Calculated properties

| formula | symmetry | theory | result |
|---|---|---|---|
| CuFe5(PO4)6 | R3 | r2SCAN+U | occupation n_2p per O atom 5.1; occupied O 2p band centre relative to the VBM -2.96 eV |
| ordered TlIn0.5Ga0.5Te2 | I-42m | r2SCAN+rVV10 | occupation n_6s per Tl atom 1.9; occupied Tl 6s band centre relative to the VBM -4.95 eV; occupation n_6p per Tl atom 1.1; occupation n_5s per In atom 1.1; occupied In 5s band centre relative to the VBM -5.86 eV; occupation n_5p per In atom 1.7 |
| TaS2 | R-3m | r2SCAN+rVV10 | occupation n_5d per Ta atom 3.8; occupation n_3p per S atom 4.4; barycentre of the filled part of the S 3p band referenced to the Fermi energy -4.13 eV |
| Mo2Ru5GaB2 | P4/mbm | r²SCAN | occupation n_4d per Mo atom 4.9; barycentre of the filled part of the Mo 4d band referenced to the Fermi energy -2.98 eV; occupation n_4d per Ru atom 7.2; barycentre of the filled part of the Ru 4d band referenced to the Fermi energy -3.23 eV; occupation n_4s per Ga atom 1.0; barycentre of the filled part of the Ga 4s band referenced to the Fermi energy -7.75 eV |